Formula & Space group & Functional & Heat of formation [eV atom⁻¹] \\
\hline
CaMn2NbO6 & P1 & r2SCAN+rVV10 & -2.7 \\